DFT results

[r2SCAN+rVV10] (0001) face of beta-Si3N4 bearing 6.0 fluorine atoms and 6.0 NH groups per square nanometer, etch step (*N)2(*NH)SiF + HF(g) + H2O(g) → (*N)2SiF2···*NH2 + H2O(g) (HF adding across the Si-N back bond (to *NH), with H2O as the proton's relay), 1.50 nm² cell: Δμ_⊥ per cell (initial surface → TS, outward positive) = 0.02 e Å, post-reaction outward dipole of the simulation cell minus that of the pre-reaction surface (any gas-phase product excluded) = -0.18 e Å
[r2SCAN+rVV10] bare siloxane-terminated α-quartz SiO2(0001), reaction H2S → SH* + H* (dissociative adsorption), 1.44 nm² cell (remark: the saddle covers only part of the step; the saddle may be that of another motion): Δμ_⊥ per cell (TS minus unreacted surface, positive toward vacuum) = -0.02 e Å
[r2SCAN+rVV10] Si(111), with one H on each top Si atom, reaction Si-H* + AlCl3 → Si-AlCl2* + HCl (ligand exchange on a hydrogen-ended surface), 1.15 nm² cell: Δμ_⊥ per cell (TS minus unreacted surface, positive toward vacuum) = -0.26 e Å, net Hirshfeld charge on the reacting Si centre at the saddle point = -0.04 e, net Hirshfeld charge on the reacting H centre at the saddle point = 0.04 e, net Hirshfeld charge on the reacting Al centre at the saddle point = 0.33 e, net Hirshfeld charge on the reacting Cl centre at the saddle point = 0.04 e, post-step minus pre-step surface dipole moment per cell (outward positive, any released gas excluded) = -0.24 e Å